{"formula": "Hf2PtPb", "sg": "P4/mmm", "xc": "RPA@r2SCAN", "alloy formation enthalpy from the Pm-3m parent compounds Hf3Pb and Pt3Pb [meV/atom]": -286.7}